DFT results

* initially bare anatase TiO2(101), after adsorbing 0.9 HCl per nm², 1.16 nm² cell: r2SCAN+rVV10 Q_Bader (mean) of added Cl bound to 1 Ti -0.61 e, ⟨d(Cl–Ti)⟩ for added Cl bonded to 1 Ti 2.304 angstrom
* aminated monoclinic HfO2(001), with 3.8 bridging NH2 and 3.8 bridging OH per nm², after adsorbing 3.8 HCl per nm², 1.05 nm² cell: r2SCAN+rVV10 (remark: a rebuilt layer, which a real surface needn't reach; the starting surface has a lower form) Q_Bader (mean) of added Cl bound to 2 Hf -0.72 e, ⟨d(Cl–Hf)⟩ for added Cl bonded to 2 Hf 2.684 angstrom
* rearranged clean β-Ga2O3(010) following O → 2 Br substitution at 0.7 sites/nm², cell area 1.37 nm²: r2SCAN+rVV10 (remark: a rebuilt layer, which a real surface needn't reach) Q_Bader (mean) of added Br bound to 2 Ga -0.49 e, ⟨d(Br–Ga)⟩ for added Br bonded to 2 Ga 2.509 angstrom
* siloxane-bridged (0001) surface of α-quartz SiO2, initially bare, after substitution of 2 Cl for each of 7.0 O atoms per nm², cell area 1.44 nm²: r2SCAN+rVV10 (remark: a rebuilt layer, which a real surface needn't reach) Q_Bader (mean) of added Cl bound to 1 Si -0.77 e, ⟨d(Cl–Si)⟩ for added Cl bonded to 1 Si 2.019 angstrom
* rearranged form of bare C54-TiSi2(001), after adsorbing 11.5 Cl per nm², cell area 1.57 nm²: r2SCAN+rVV10 (remark: a rebuilt layer, which a real surface needn't reach) Q_Bader (mean) of added Cl bound to 2 Ti -0.65 e, ⟨d(Cl–Ti)⟩ for added Cl bonded to 2 Ti 2.439 angstrom
* initially bare Ru(0001), after adsorbing 15.9 F per nm², 0.76 nm² cell: r2SCAN+rVV10 average Bader charge of added F at an fcc hollow site, bonded to 3 Ru -0.60 e, d_avg(F–Ru) for fcc-hollow F adatoms each bound to 3 Ru 2.189 angstrom
* initially clean (100) surface of MgO after 5.7 O per nm² have each been replaced by 2 F, cell area 1.41 nm²: r2SCAN+rVV10 (remark: a rebuilt layer, which a real surface needn't reach) Q_Bader (mean) of added F bound to 3 Mg -0.91 e, ⟨d(F–Mg)⟩ for added F bonded to 3 Mg 2.009 angstrom
* HCl/a-InGaZnO4 (coverage 12.0 nm⁻², clean starting surface), cell area 1.16 nm²: r2SCAN+rVV10 (remark: a rebuilt layer, which a real surface needn't reach; one patch of a glass that a learned potential made) Q_Bader (mean) of added H bound to 1 O 0.62 e, ⟨d(H–O)⟩ for added H bonded to 1 O 0.984 angstrom
* initially bare β-Si3N4(10-10), after adsorbing 9.1 Cl per nm², 1.32 nm² cell: r2SCAN+rVV10 (remark: a rebuilt layer, which a real surface needn't reach) Q_Bader (mean) of added Cl bound to 1 N 0.06 e, ⟨d(Cl–N)⟩ for added Cl bonded to 1 N 1.723 angstrom
* Si(110), H-capped at every top Si atom, with Cl in place of 9.6 H per nm², cell area 1.25 nm²: r2SCAN+rVV10 Q_Bader (mean) of added Cl bound to 1 Si -0.75 e, ⟨d(Cl–Si)⟩ for added Cl bonded to 1 Si 2.047 angstrom
* initially bare wurtzite ZnO(10-10), after replacing 3.0 O per nm² by S, 1.34 nm² cell: r2SCAN+rVV10 Q_Bader (mean) of added S bound to 3 Zn -0.90 e, ⟨d(S–Zn)⟩ for added S bonded to 3 Zn 2.253 angstrom
* initially bare Al(111), after adsorbing 7.3 N per nm², 0.83 nm² cell: r2SCAN+rVV10 (remark: a rebuilt layer, which a real surface needn't reach) Q_Bader (mean) of added N bound to 3 Al -2.43 e, ⟨d(N–Al)⟩ for added N bonded to 3 Al 1.799 angstrom
* AlN(0001) with 75% of the surface Al atoms terminated by NH2 and 25% by NH3, after replacement of 1.0 NH2/nm² with Cl, cell area 1.00 nm²: r2SCAN+rVV10 (remark: the polar slab has an unscreened field) Q_Bader (mean) of added Cl bound to 1 Al -0.83 e, ⟨d(Cl–Al)⟩ for added Cl bonded to 1 Al 2.247 angstrom
* initially bare Si0.5Ge0.5(100), with buckled dimers (p(2×2)), after adsorbing 3.3 Br per nm², cell area 1.23 nm²: r2SCAN+rVV10 (remark: one random arrangement of the alloy) Q_Bader (mean) of added Br bound to 1 Si -0.69 e, ⟨d(Br–Si)⟩ for added Br bonded to 1 Si 2.248 angstrom
* W(110) slab, initially bare, with Cl surface coverage of 10.6 atoms per square nanometre, cell area 0.85 nm²: r2SCAN+rVV10 Q_Bader (mean) of added Cl bound to 3 W -0.55 e, ⟨d(Cl–W)⟩ for added Cl bonded to 3 W 2.501 angstrom
* fluorinated α-Al2O3(0001), with 15.3 bridging F per nm², after replacing 0.7 O per nm² by 2 F each, 1.37 nm² cell: r2SCAN+rVV10 (remark: a rebuilt layer, which a real surface needn't reach) average Bader effective charge of introduced F bonded to 3 Al, at least one at a height exceeding 0.6 Å above that F -0.93 e, ⟨d(F–Al)⟩ for added F with 3-fold Al coordination and at least one bonded Al more than 0.6 Å above it 1.961 angstrom
* NiSi(010) (Pnma, b < a and b < c) with 7.1 Br atoms per nm² adsorbed on the clean surface, cell area 1.13 nm²: r2SCAN+rVV10 (remark: a rebuilt layer, which a real surface needn't reach; the starting surface has a lower form) Q_Bader (mean) of added Br bound to 1 Si -0.63 e, ⟨d(Br–Si)⟩ for added Br bonded to 1 Si 2.283 angstrom
* hydroxylated monoclinic ZrO2(-111), with 4.5 bridging OH per nm², after adsorbing 1.5 HF per nm², 1.33 nm² cell: r2SCAN+rVV10 (remark: a rebuilt layer, which a real surface needn't reach) Q_Bader (mean) of added F bound to 1 Zr -0.78 e, ⟨d(F–Zr)⟩ for added F bonded to 1 Zr 2.045 angstrom
* I-covered NiAl(110) at a coverage of 8.7 I atoms/nm², starting from the clean surface, cell area 0.92 nm²: r2SCAN+rVV10 (remark: a rebuilt layer, which a real surface needn't reach) mean Bader charge (added I bonded to 1 Al and 1 Ni) -0.49 e, mean I-Ni bond length (added I bonded to 1 Al and 1 Ni) 2.520 Å, mean I-Al bond length (added I bonded to 1 Al and 1 Ni) 2.719 Å
* initially bare bixbyite In2O3(111) surface after replacement of 0.6 O/nm² with Br (2 Br per O replaced), cell area 1.78 nm²: r2SCAN+rVV10 Q_Bader (mean) of added Br bound to 3 In -0.56 e, ⟨d(Br–In)⟩ for added Br bonded to 3 In 2.847 angstrom
* Cu(111) slab, initially bare, with I surface coverage of 6.1 atoms per square nanometre, cell area 0.66 nm²: r2SCAN+rVV10 mean Bader charge (added I bonded to 3 Cu, in an hcp hollow) -0.29 e, mean I-Cu bond length (added I bonded to 3 Cu, in an hcp hollow) 2.645 Å
* initially bare Ge(100), with buckled dimers (p(2×2)), after adsorbing 18.8 O per nm², 1.28 nm² cell: r2SCAN+rVV10 (remark: a rebuilt layer, which a real surface needn't reach) average Bader effective charge of introduced O bonded to 2 Ge, at least one at a height exceeding 0.6 Å above that O -1.28 e, ⟨d(O–Ge)⟩ for added O with 2-fold Ge coordination and at least one bonded Ge more than 0.6 Å above it 1.773 angstrom